Computed values

Within DFT (PBEsol), Cu2Ag2Ba2SeS3 (Cm) is found to have an isotropic aggregate VS of 1.891 km s⁻¹ and a Debye temperature from elastic wave velocities of 227.1 K.
Within DFT (PBEsol), Ni3MnMg2 (P63/mmc) is found to have an isotropic aggregate VS of 3.387 km s⁻¹ and a Debye temperature from elastic wave velocities of 475.6 K.
HfPt5Pb2 (I4/mmm) was studied in hybrid DFT (HSE06), where its isotropic aggregate VS equals 1.377 km s⁻¹ and its Debye temperature from elastic wave velocities equals 176.6 K.
Within PET-OMat-S (machine-learned potential), Pt4PdMn (C2/m) (remark: not the ground state) is found to have an isotropic aggregate VS of 1.802 km s⁻¹ and a Debye temperature from elastic wave velocities of 242.8 K.
Within PET-OMAD-S (machine-learned potential), Hg2SiGeS2 (Pc) is found to have an isotropic aggregate VS of 1.324 km s⁻¹ and a Debye temperature from elastic wave velocities of 158.4 K.
K4Sr3CdBi4 (I-42m) was studied in PET-OMAD-S (machine-learned potential), where its isotropic aggregate VS equals 1.193 km s⁻¹ and its Debye temperature from elastic wave velocities equals 114.3 K.
Within DFT (r2SCAN), InRuZr6Si (P-6) is found to have an isotropic aggregate VS of 2.638 km s⁻¹ and a Debye temperature from elastic wave velocities of 319.1 K.
MoSnO4 (I41md) was studied in DFT (PBEsol) (remark: not the ground state), where its isotropic aggregate VS equals 3.707 km s⁻¹ and its Debye temperature from elastic wave velocities equals 543.5 K.